Crystal  Method  Distance to the closest Rh atom at the energetically most favorable site [Å]  Height h at the preferred adsorption site, above the top atom of the clean surface [Å]  Atoms-in-molecules (AIM) charge at the lowest-energy site [e]  Absolute Hirshfeld spin moment of the adatom at its most stable site [μB]
a single Bi adatom on Rh(110)  GGA-PBEsol  2.78  1.53  0.39  0.00